Simulation summary

* gaseous AlMe2(OH2), name: aquadimethylaluminium: ωB97M-V//ωB97X-D3(BJ) √⟨r²⟩ for the orbital holding the added electron in the fragmented anion 2.2 Å